Computed values

Calculations on the reaction Si-Si + NH3 → Si-NH2 + H-Si of one molecule with one Si-Si bond in amorphous Si44O66 (SiOₓ, x = 1.5) (at one 2.33 Å bond picked as typical, with the attacked Si bonded to 3 O and 1 Si, and the leaving Si to 1 O and 3 Si at angles of 104°, 108° and 114° to the bond, at the transition state) with r2SCAN+rVV10 (remark: the glass is a bond-switching model; other bonds change too; the highest of 2 saddles) yield a net atomic charge on the attacked Si (Bader) of 2.97 e, a leaving Si Bader charge of 0.94 e, a q_Bader(N of the molecule) of -1.43 e and a Bader charge of the transferred hydrogen of -0.64 e.
Calculations on the reaction Si-O + H2 → Si-H + H-O of one molecule with one Si-O bond in H-free a-SiO_xC_y with 9 at.% C (cell composition Si42C10O64) (in the TS for cleavage of one 1.7 Å bond selected for a low saddle-point energy, between the attacked Si (bonded to 3 O, 1 C) and the leaving O (bonded to 2 Si, bond angle 125°)) with r2SCAN+rVV10 (remark: the glass is a bond-switching model) yield a net atomic charge on the attacked Si (Bader) of 3.04 e, a leaving O Bader charge of -1.51 e, a Bader charge of the molecule-derived attacking H of -0.50 e and a Bader charge of the transferred hydrogen of 0.46 e.